Calculated properties

Q: What does LAK on r2SCAN geometries give for a Zn atom (bonded to 4 O; 2.32 Å from the defect) at an O vacancy (charge +2; the missing O was bonded to 2 Ga and 1 Zn; nearest metals Ga at 1.8 Å, Ga at 2.0 Å, Zn at 2.3 Å, Zn at 3.0 Å and Zn at 3.7 Å) in amorphous InGaZnO4 of low density (5.24 g/cm³) (remark: such values missed their lab check; a learned potential made the glass; includes a lasting rearrangement of the glass)?
A: The ⁶⁷Zn quadrupole coupling constant (C_Q) is -31.1 MHz.